DFT results

Q: What does DFT-PBE give for Tb2O2Se (P-3m1)?
A: The atomic volume is 17.8 Å^3/atom.